Within r²SCAN, Ta2NbAsN2 (Amm2, #38) is found to have a density of 11.97 g/cm³, a mean distance to the nearest neighbour of 2.313 Å, a lattice constant a of 3.000 Å, a lattice constant b of 9.462 Å, a lattice constant c of 5.451 Å and a mean distance from the N site to its 6 nearest neighbours of 2.276 Å.
AuInS2 (P-4m2, #115) was studied in PET-OMAD-S (machine-learned potential), where its formation energy equals -0.3 eV/atom.
Pt3Pb (Pm-3m, #221) (in the unit cell of Pt3Al) was studied in HSE06 (remark: without LO-TO splitting), where its highest zone-center phonon equals 228 cm-1.
Ti2ZnSn (P4/mmm, #123) was studied in LDA, where its formation energy equals -0.2 eV/atom.
NaIrS2 (P-3m1, #164) was studied in evGW0@r²SCAN, where its calculated smallest direct gap equals 2.240 eV.
Within PBEsol, MgCoMn3O8 (P63mc, #186) (remark: not the ground state) is found to have a density of 4.811 g/cm³, a mean distance to the nearest neighbour of 1.882 Å, a lattice constant a of 5.705 Å, a lattice constant c of 9.212 Å, a mean distance from Mg to its 4 nearest neighbours of 2.050 Å and a mean distance from Co to its 4 nearest neighbours of 1.901 Å.
Within HSE06, Ga2AlSbAs2 (Cm, #8) (remark: doubtful: it includes the strain energy of another functional's geometry) is found to have a formation energy of -0.4 eV/atom.
Within MS-B86bl, Ti3Cu4 (I4/mmm, #139) ((001)-plane biaxial strain: +2%) is found to have a magnetic moment of 0.1 μB/atom.
Within rVV10, ordered SnS1.5Te0.5 (Pmn21, #31) is found to have a volume of 27 Å³/atom.
Within LDA, Ba2ScAlO5 (Imma, #74) (remark: doubtful: it includes the strain energy of another functional's geometry) is found to have a formation energy of -3.5 eV/atom.
B19 MoRh was studied in r²SCAN, where its lowest optical phonon at the zone centre (negative if imaginary) equals 49.82 cm⁻¹.
CsKNa2Se2 (P4mm, #99) was studied in MS0, where its electron effective mass equals 0.29 m_e.
CaRhAg (Imma, #74) was studied in rev-vdW-DF2, where its density of states within about 0.2 eV of the Fermi level equals 0.740 states/eV per atom.
Ga3AlAsSb3 (Cm, #8) was studied in LDA (remark: doubtful: it includes the strain energy of another functional's geometry), where its formation energy equals -0.2 eV/atom.
Within r²SCAN, NaRhTe2 (R-3m, #166) (remark: doubtful) is found to have an electron effective mass of 0.41 m_e.
CaAlIn5 (P4/mmm, #123) was studied in r²SCAN, where its resistivity at 300 K equals 16 μΩ cm.
ScInN2 (P3m1) was studied in PBEsol (remark: without LO-TO splitting), where its highest zone-center phonon equals 560 cm-1.
MgPb5SSe5 (P2/m, #10) ((001)-plane biaxial strain: +3%) was studied in PET-OMat-S (machine-learned potential), where its energy relative to the unstrained cell equals 9.792 meV/atom and its mean in-plane stress, positive in tension equals 1.813 GPa.
Within PBEsol, AgHgBiF6 (P3, #143) (remark: doubtful) is found to have an electron effective mass of 2.26 m_e.
Within LAK, CoSi (P63/mmc, #194) (remark: doubtful: it includes the strain energy of another functional's geometry) is found to have an energy relative to the P213 structure of 318.4 meV/atom.
ordered Mg0.5Zn0.5Te (P-4m2, #115) (-2.25% biaxial strain in (001), no Poisson relaxation) was studied in LDA, where its calculated band gap equals 1.8 eV.
Within r²SCAN, Mg2Sc6C (Fm-3m, #225) (in the unit cell of Mg2Sc6O) is found to have a mean distance to the nearest neighbour of 2.450 Å and a mean distance from the C site to its 6 nearest neighbours of 2.232 Å.
Within PET-OMAD-S (machine-learned potential), HfTa2NbC4 (Pmmm, #47) is found to have a formation energy of -0.8 eV/atom.
Within SCAN, Rh2AgSn (Fm-3m) is found to have a density of states within about 0.2 eV of the Fermi level of 0.395 states/eV per atom and a mean Fermi velocity of 5.306 10⁵ m/s.
MoZr2C3 (P3m1, #156) was studied in PBEsol, where its elastic constant C33 equals 275.0 GPa, its elastic constant C44 equals 27.80 GPa, its Poisson's ratio (Hill average) equals 0.398, its longitudinal speed of sound in a polycrystal equals 6.296 km/s, its transverse speed of sound in a polycrystal equals 2.596 km/s and its elastic Debye temperature equals 356.6 K.
Within HSE06, Ge2C3 (C2/m, #12) is found to have a volume of 11 Å³/atom.
Within r²SCAN, Al2BP2As (P3m1, #156) ((0001)-plane biaxial strain: +0.5%) is found to have a lattice constant a of 3.729 Å, a lattice constant c of 9.198 Å, a density of 3.023 g/cm³, a mean distance to the nearest neighbour of 2.193 Å, a shortest distance from B to its first shell of neighbours of 1.969 Å and a longest distance from B to its first shell of neighbours of 1.969 Å.
Within LDA, AuSb (Cmcm) is found to have a density of states within about 0.2 eV of the Fermi level of 0.367 states/eV per atom and a mean Fermi velocity of 8.412 10⁵ m/s.
Within HSE06+D3(BJ), Sc4O4I3Br (Cm, #8) is found to have a formation energy of -3.0 eV/atom.
Within PBEsol, NiAgCu3Al2 (Cm, #8) (remark: doubtful: the cell and its end members may not have kept one structure) is found to have an energy of mixing from Ag2Cu3Al2 and Ni2Cu3Al2 in the C2/m structure of 17.86 meV/atom.
Within r²SCAN, CuHg2InSe4 (I-4, #82) is found to have a lattice constant a of 6.019 Å, a lattice constant c of 11.90 Å, a density of 6.899 g/cm³, a mean distance to the nearest neighbour of 2.505 Å, a shortest distance from Hg to its first shell of neighbours of 2.688 Å and a longest distance from Hg to its first shell of neighbours of 2.690 Å.
Within r²SCAN, wurtzite GaN (P63mc) is found to have a lowest optical phonon at the zone centre (negative if imaginary) of 142.6 cm⁻¹, a mean lattice thermal conductivity at 300 K of 230.2 W/(m K), a lattice thermal conductivity across the c axis at 300 K of 231.4 W/(m K), a lattice thermal conductivity along the c axis at 300 K of 227.9 W/(m K) and a mean lattice thermal conductivity at 300 K with a single isotope of each element of 316.9 W/(m K). When GaN (P63mc) is measured, the thermal conductivity is 2.3 W/(cm K) (wurtzite), the thermal conductivity is 2 W/(cm K) (single crystal, 1e+18 carriers per cm³, in the basal plane, 298 K, n-type, laser flash) and the thermal conductivity is 200 W/(m K) (along c).